C6Nb3TaV2 (C2/m, no. 12)
functional: SevenNet-0 (machine-learned potential)
lowest zone-centre optic mode frequency (negative when imaginary): 78.18 cm-1

As2SnTe2Ti (Imm2, no. 44)
functional: PET-OMAD-S (machine-learned potential)
lowest zone-centre optic mode frequency (negative when imaginary): 58.02 cm-1

AuInPdPt (Pmm2, no. 25)
functional: DFT (PBE)
lowest zone-centre optic mode frequency (negative when imaginary): 72.42 cm-1

In2SSe (P-3m1, no. 164)
functional: DFT-LDA
lowest zone-centre optic mode frequency (negative when imaginary): 19.91 cm-1

CdInAlO4 (R3m)
functional: SevenNet-l3i5+D3(BJ) (machine-learned potential)
lowest zone-centre optic mode frequency (negative when imaginary): 67.65 cm-1

Fe3Pd2Pt (P4/mmm, no. 123)
functional: PET-OMat-S (machine-learned potential)
lowest zone-centre optic mode frequency (negative when imaginary): 69.93 cm-1

L21 Co2GeNi
functional: PET-OMat-S (machine-learned potential)
lowest zone-centre optic mode frequency (negative when imaginary): 181.0 cm-1

MgO5Zn4 (I-4, no. 82)
functional: rigid-ion Morse (force field)
lowest zone-centre optic mode frequency (negative when imaginary): 163.5 cm-1

MoS2Te2W (Cm, no. 8)
functional: PET-OMAD-S+D3(BJ) (machine-learned potential)
lowest zone-centre optic mode frequency (negative when imaginary): 136.0 cm-1

C3NbTa2 (Immm, no. 71)
functional: PET-OMat-S (machine-learned potential)
lowest zone-centre optic mode frequency (negative when imaginary): 106.6 cm-1

AuGaAl (F-43m)
functional: PET-OMat-S (machine-learned potential)
lowest zone-centre optic mode frequency (negative when imaginary): 144.9 cm-1

AgBP2S6 (C2, no. 5)
functional: rVV10
lowest zone-centre optic mode frequency (negative when imaginary): 47.71 cm-1

TiNb2MoN4 (P-6m2)
functional: PET-MAD-S 1.6 (machine-learned potential)
lowest zone-centre optic mode frequency (negative when imaginary): 119.2 cm-1

CoCu2 (I4/mmm, no. 139)
functional: PET-OMat-S (machine-learned potential)
lowest zone-centre optic mode frequency (negative when imaginary): 146.4 cm-1

Sc3In2N5 (C2/m)
functional: PET-MAD-S 1.6 (machine-learned potential)
lowest zone-centre optic mode frequency (negative when imaginary): 133.4 cm-1

In2GaAl2P5 (Cm)
functional: PET-OMat-S (machine-learned potential)
lowest zone-centre optic mode frequency (negative when imaginary): 62.81 cm-1

BiSbSe2Te (P2/m, no. 10)
functional: SevenNet-0+D3(BJ) (machine-learned potential)
lowest zone-centre optic mode frequency (negative when imaginary): 33.30 cm-1

CuGaI4 (C2/m, no. 12)
functional: DFT-LDA
lowest zone-centre optic mode frequency (negative when imaginary): 32.30 cm-1

VWSi4 (C2/m)
functional: SevenNet-l3i5 (machine-learned potential)
lowest zone-centre optic mode frequency (negative when imaginary): 164.6 cm-1

Al4Ni3 (C2/m, no. 12)
functional: DFT (PBEsol)
lowest zone-centre optic mode frequency (negative when imaginary): 148.2 cm-1

Ga2TeSe (Cm)
functional: PET-OMat-S+D3(BJ) (machine-learned potential)
lowest zone-centre optic mode frequency (negative when imaginary): 41.22 cm-1

AgCuO4 (Imma)
functional: SevenNet-l3i5 (machine-learned potential)
remark: doubtful: it relaxed to a cell whose proportions differ from the given one's by over 8%
lowest zone-centre optic mode frequency (negative when imaginary): -70.68 cm-1

Cd4HgTe5 (I-4, no. 82)
functional: Stillinger-Weber (force field)
lowest zone-centre optic mode frequency (negative when imaginary): 63.84 cm-1

WMo2Si6 (C222)
functional: DFT (PBE)
lowest zone-centre optic mode frequency (negative when imaginary): 166.5 cm-1